compound, symmetry, case, method, remark, isotropic ²⁹Si hyperfine coupling a [MHz], axial ²⁹Si hyperfine coupling b (A∥ = a + 2b) [MHz]
sinoite (Si2N2O), -, "point defect V_Si, charge -1, spin 1/2, about C1 symmetry, nucleus: Si with 2 O at 1.66 to 1.81 Å and 3 N at 1.81 to 2.01 Å, part of the defect, 3.55 Å from the atom with the most spin", DD-PBE0 on HSE06 geometries, this charge is never the stable one; the isotropic part lacks core polarization, 0.32, -0.31
diamond cubic Si, Fd-3m, "C_Si-Zn_Si complex, charge 0, spin 1, about C3v symmetry, nucleus: Si with 3 Si at 2.35 Å and 1 Zn at 2.55 Å, with the most spin, mean of 3 alike", DD-PBE0 on HSE06 geometries, the isotropic part lacks core polarization, -48.4, -14.0
β-Si3N4, P63/m, "Ga on Si's site, charge 0, spin 1/2, about Cs symmetry, nucleus: Si with 4 N at 1.72 to 1.74 Å, 4.22 Å from the atom with the most spin, mean of 2 alike", DD-PBE0 on HSE06 geometries, the isotropic part lacks core polarization, 1.33, -0.18
4H-SiC, P63mc, "W on Si's site, 4H polytype, charge -1, spin 3/2, on the hexagonal site of Si, about C3v symmetry, nucleus: Si with 4 C at 1.85 to 1.90 Å, 3.05 Å from the atom with the most spin, mean of 3 alike", HSE06, the isotropic part lacks core polarization, -23.6, 0.68
α-quartz SiO2, P3221, "vacancy of Si next to interstitial Li, charge -2, spin 1/2, about C1 symmetry, nucleus: Si with 4 O at 1.59 to 1.65 Å, 3.59 Å from the atom with the most spin", PBEsol on HSE06 geometries, "HSE06, which gave the structure, may spread the hole too far; the isotropic part lacks core polarization", 1.17, -3.61
zinc-blende SiGe, F-43m, "interstitial C, an ordered alloy, charge -1, spin 1/2, about Cs symmetry, nucleus: Si with 1 C at 1.78 Å and 3 Ge at 2.37 to 2.49 Å, 3.07 Å from the atom with the most spin", PBEsol on HSE06 geometries, the isotropic part lacks core polarization, -68.4, -0.89